Computed values

r2SCAN+SOC predicts that ReNdGe in P4/nmm, tetragonal has a net spin moment of 1.11 μB per atom.
DFT (r2SCAN) predicts that GaCdNiCo2CuFe2 in Pmm2, orthorhombic (superlattice with a 3 + 3 repeat) has a net spin moment of 1.15 μB per atom.
MS-B86bl gives ErKO2 in R-3m, rhombohedral a net spin moment of 0.75 μB per atom.
DFT (r2SCAN) gives TiCo3 in I4/mmm (remark: doubtful) a net spin moment of 0.78 μB per atom.